Simulation summary

Calculations on a nonpolar o-phase (Pbcn) HfO2 (111) film with 5 layers of metal ions and vacuum on both sides (Miller indices referred to a 4.9 × 5.7 × 5.2 Å cell, NH substituted for O, 2 per 48 Å² surface cell on each side) with one-shot HSE06 on r2SCAN+rVV10 orbitals and geometries (remark: not checked against measurements; it may have no barrier to the lower form; sensitive to the arrangement of H; only metastable; the k-mesh can miss a band edge) yield an electron affinity from the bulk band edge for the surface with the higher vacuum level of 1.24 eV and a bulk-referenced electron affinity (lower-vacuum-level side) of 0.90 eV.